Calculated properties

Task: estimate the OFR2 result for AuCuCoSn (Pmmm).
Answer: N(E) within ~0.4 eV of EF 0.616 states/eV per atom

Task: estimate the PET-OMat-S (machine-learned potential) result for ScInTe2 (P-6m2) (2 + 2 superlattice).
Answer: E_form -0.80 eV atom⁻¹

Q: What does PET-OMAD-S (machine-learned potential) give for W₂B (I4/mcm)?
A: The E_form is -0.30 eV atom⁻¹.
Measurements on it find a formation enthalpy of -87 kJ/mol (single crystal).

Q: What does DFT-LDA give for Na2TiAlTe4 (P-3m1) (2 + 2 superlattice)?
A: The net magnetization is 0.10 μB/atom.

Task: estimate the vdW-DF result for NbSeS (P3̄m1) (SL with (m, n) = (4, 4)).
Answer: N(E) within ~0.4 eV of EF 0.560 states/eV per atom

Q: What does SevenNet-l3i5 (machine-learned potential) give for ZrSnS₂TeSe (Cc) (SL with (m, n) = (1, 1))?
A: The θD from the mean sound velocity is 181.4 K.

Task: estimate the r2SCAN meta-GGA result for NbCu₂ (Fd3̄m) (remark: doubtful: a missing or small moment may come from starting with too little spin, or none).
Answer: N(E) within ~0.4 eV of EF 1.328 states/eV per atom and max. atomic spin moment ms 0.000 μB

Task: estimate the r2SCAN meta-GGA result for Sc2GaS (P63/mmc).
Answer: density 4.092 g/cc, mean nearest-neighbor separation 2.646 angstrom, unit-cell parameter a 3.562 angstrom, unit-cell parameter c 14.16 angstrom and Ga–neighbour distance averaged over the 6 closest atoms 2.863 angstrom

Task: estimate the r2SCAN meta-GGA result for ordered Mg₀.₅Cd₀.₅Te (C2/m).
Answer: density 5.957 g/cc, mean nearest-neighbor separation 3.000 angstrom, unit-cell parameter a 14.13 angstrom, unit-cell edge length b 4.252 angstrom, unit-cell parameter c 7.383 angstrom and angle between the a and c axes of the conventional cell 99.96 deg

Task: estimate the MACE-MPA-0+D3(BJ) (machine-learned potential) result for LiLa₂AuO₂TeS (Pm) (SL with (m, n) = (2, 2)).
Answer: G_Hill 30.28 GPa, E_VRH 79.33 GPa, Voigt-Reuss-Hill Poisson ratio ν_VRH 0.310, polycrystalline longitudinal sound velocity 3.872 km s⁻¹, transverse sound velocity vt of the polycrystalline aggregate 2.032 km s⁻¹ and θD from the mean sound velocity 253.3 K

Task: estimate the TASK result for SnSi2Ge2C (Pm) (1 + 1 superlattice) (remark: doubtful: differences from other cells or methods may come from unequal k-meshes, smearings or other settings).
Answer: N(E) within ~0.4 eV of EF 0.085 states/eV per atom

Q: What does OFR2 give for CaMnSbH (P4/nmm) (remark: not the ground state)?
A: The computed energy gap is 0.00 eV.

Q: What does r2SCAN meta-GGA give for NbTaCo₃Ag (R3m)?
A: The N(E) within ~0.4 eV of EF is 1.336 states/eV per atom.

Q: What does PBEsol+DMFT give for HfNiAuSi₂ (I4̄m2)?
A: The largest long-lived d-shell local moment in the paramagnetic state is 0.031 μB, the largest instantaneous d-shell moment m_inst is 0.936 μB and the ratio of the quasiparticle effective mass to the band mass is 1.076.

Task: estimate the optPBE-vdW result for ordered CoVSe₁.₅S₁.₅ (P1̄) (SL with (m, n) = (2, 2)).
Answer: E_form -0.67 eV atom⁻¹

Task: estimate the DFT (PBEsol) result for WO₃ (P6₃) (remark: doubtful: two programs disagree under PBEsol).
Answer: E_form -2.15 eV atom⁻¹
In experiments on WO3 (P21/c), the formation enthalpy is -844.3 kJ/mol (298 K).